When La2Cu (I4/mmm) is calculated with r²SCAN, the La 5d PDOS per atom integrated over occupied states is 2.3, the E_F-referenced center of mass of the occupied La 5d partial DOS is -1.34 eV, the La 4f PDOS per atom integrated over occupied states is 0.1, the E_F-referenced center of mass of the occupied La 4f partial DOS is -1.06 eV, the Cu 3d PDOS per atom integrated over occupied states is 9.7 and the E_F-referenced center of mass of the occupied Cu 3d partial DOS is -3.00 eV.